Computed values

Mg2BiSbN4 (Pmn21) was studied in SevenNet-l3i5+D3(BJ) (machine-learned potential) (remark: doubtful: it relaxed to a cell whose proportions differ from the given one's by over 8%), where its formation energy equals -0.23 eV per atom.

Within r²SCAN, Ru3Ni2Co2 (R-3m) is found to have a magnetic moment per atom of 0.74 μB per atom.

Within GGA-PBEsol, TiAg6Al (Pmm2) is found to have a magnetic moment per atom of 0.05 μB per atom.

Within r2SCAN+rVV10, C16H11BrO (P21/c) (pressurized to 0.5 GPa) is found to have a directional harmonic mean hole mass ⟨1/mh*⟩⁻¹ of 3.996 mₑ.

ScCuHf2N4 (Cmcm) was studied in PET-OMat-S (machine-learned potential), where its B0 equals 186 GPa.

Within SevenNet-0+D3(BJ) (machine-learned potential), BiNS2F6 (Cmmm) (under +1.5% shear between [100] and [010]) (remark: doubtful: it relaxed to a cell whose proportions differ from the given one's by over 8%) is found to have a ΔE vs. the undeformed cell of -0.431 meV/atom and a stress in shear of -0.128 GPa.

Within rev-vdW-DF2, TiMo2S8 (P-3m1) (remark: doubtful: the gap is so narrow that the bands may be inverted) is found to have a directional harmonic mean hole mass ⟨1/mh*⟩⁻¹ of 0.639 mₑ.

Within rVV10, GeSb (R3m) (lattice fixed to that of SiSb) is found to have a B0 of 39 GPa.

TiW8 (I4/mmm) was studied in EAM (force field), where its B0 equals 275 GPa.

Within GGA-PBEsol, LaCdPO (R-3m) is found to have a formation energy of -1.84 eV per atom.

In3Ga5Se5S3 (P3m1) ((0001) plane strained biaxially by +0.75%) was studied in rev-vdW-DF2, where its conduction-band effective mass equals 0.10 mₑ.

MoAu5 (Cmmm) was studied in GGA-PBEsol (remark: not the ground state), where its electronic density of states near the Fermi level (within about 0.2 eV) equals 0.809 states/eV per atom, its spin polarization around the Fermi energy equals -14.12 %, its isotropic shear modulus μ (Hill approximation) equals 34.09 GPa, its isotropic Young's modulus in the Voigt–Reuss–Hill (VRH) scheme equals 96.02 GPa, its largest single-site spin moment (m_max) equals 1.390 μ_B and its polycrystalline Poisson's ratio ν (Hill average) equals 0.408.